Calculated properties

crystal; space group; system; functional; remark; result
amorphous In-Ga oxide (In:Ga = 3:1); -; "O atom (bonded to 1 In and 2 Ga; 3.94 Å from the defect) at interstitial H (charge +1; as a hydroxyl; nearest metals In at 2.7 Å, In at 2.8 Å, In at 2.8 Å, In at 3.0 Å and In at 3.0 Å)"; r²SCAN; "such values missed their lab check; a learned potential made the glass; includes a lasting rearrangement of the glass"; "¹⁷O quadrupolar coupling constant C_Q 6.00 MHz; EFG tensor asymmetry 0.39"
the gas-phase reaction CH3CH2NHCH3 → CH3NH2 + C2H4; -; -; r²SCAN+rVV10//PBE0-D3(BJ); the same calculation in ωB97M-V missed its lab check on main-group barriers; single-step activation enthalpy at 298 K 264.5 kJ mol⁻¹
H-covered Si(001)-2×1 with unrebonded SB steps; -; reaction SiCl2(g) + H* → SiHCl2* (insertion in a surface bond) at a surface Si atom at a step's edge, 4.73 nm² cell; r²SCAN+rVV10; not checked against measurements; "transition-state energy relative to the adsorbed state 0.53 eV; transition-state energy relative to the separated reactants 0.01 eV; E_a,rev 1.76 eV; maximum uphill energy along the reaction pathway, from any state to any later one 0.53 eV"
atomic P adsorbate on the CoAl (110) facet terminated by both Al and Co; -; 1.5 P atoms/nm², most stable site; rev-vdW-DF2; -; "lowest of the three P normal-mode frequencies in a rigid host 148 cm-1; vibrational wavenumber of P in the frozen host (intermediate mode of three) 243 cm-1; P local vibrational mode (LVM) frequency, highest of three, host frozen 349 cm-1"
Ni2HfSb; P63/mmc; r2SCAN structure; HSE06; -; ⟨v_F⟩ 5.06 ×10⁵ m/s
2H-WS2; -; point defect Bi_W; r²SCAN+rVV10 with HSE06 band edges; "a lower state may be missing; this method missed its lab check"; highest stable defect charge state 0.00 e
ScPdZn; Cmcm; r2SCAN structure, axes a < c < b; LAK + Boltzmann transport with a constant mean free path; "the same calculation in r2SCAN missed its lab check; the mean Hall coefficient's sign depends on the scattering that is assumed"; "low-field ordinary Hall constant at 295 K for a field applied along the a direction (positive if hole-like) 0.748 ×10⁻¹⁰ m³/C; ordinary R_H (B ∥ b, B → 0, 295 K) 0.780 ×10⁻¹⁰ m³/C; R_H (ordinary, B → 0, B ∥ c, T = 295 K, negative if electron-like) 0.162 ×10⁻¹⁰ m³/C; ordinary ⟨R_H⟩ (295 K, B → 0, orientation average) 0.563 ×10⁻¹⁰ m³/C"
an O vacancy near the interface of amorphous HfO2 on amorphous InGaZnO4; -; 2.4 Å into the amorphous InGaZnO4 from interface 1, total charge +2, reaction: H in the O vacancy + H on a nearby anion → the vacancy + H2; HISS; "one path at one site in one model; not checked against measurements"; "E_TS − E_IS 1.07 eV; E_a,rev 0.52 eV; reaction energy 0.54 eV"